Computed values

Q: What does r2SCAN give for the (010) Li4P2O7 surface (P-1)?
A: The H adsorption energy with the functional used in this calculation is 2.26 eV.